We ran r2SCAN+rVV10 on one triplet O2 molecule in borosilicate glass with an atomic ratio B:Si = 4:15 (modeled as Si30B8O72) (at one cell's bottleneck, in a ring of 7 Si, 3 B and 10 O atoms, centred 2.49 Å from the nearest atom of the undisturbed glass, closest contact O to O 2.65 Å) (remark: the glass is a bond-switching model; the search can miss sites where the gas takes an electron or reacts) and found that its jump distance is 5.1 Å, its maximum net displacement of a glass atom in the jump over the barrier is 0.1 Å, its single-hop migration barrier from the shallower site (coarser settings) is 0.34 eV and its barrier height of that single hop above the lower of its two minima, at coarser numerical settings is 0.40 eV.
When one N2 molecule in amorphous GeSe2 (at one cell's bottleneck, centred 2.4 Å from the nearest atom of the undisturbed glass, closest contact N to Se 2.90 Å) is calculated with r2SCAN+rVV10 (remark: a learned potential made the glass; the top is approximate, as no saddle converged), the jump distance is 2.9 Å, the maximum net displacement of a glass atom in the jump over the barrier is 1.3 Å, the single-hop migration barrier from the shallower site (coarser settings) is 0.06 eV and the barrier height of that single hop above the lower of its two minima, at coarser numerical settings is 0.36 eV.